| compound | symmetry | theory | density of states N(E) averaged over approximately E_F ± 0.2 eV [states/eV per atom] | spin polarization near E_F [%] | maximum local spin moment [Bohr magnetons] |
|---|---|---|---|---|---|
| tetragonal TiCeGe | #129 | PBEsol | 2.413 | 16.75 | 0.156 |